First-principles data

| Formula | Symmetry | Functional | Result |
|---|---|---|---|
| NaCaFe2Te4 (sodium calcium iron telluride) | P2/m, No. 10 | DFT-r2SCAN | ρ 5.28 g/cm^3; energy above the convex hull of competing phases 172 meV per atom; cohesive energy 3.29 eV/atom |
| BaNi2TiO6 (barium nickel titanium oxide) | Ama2, No. 40 | r²SCAN+U | atomic volume 13.7 Å³ per atom |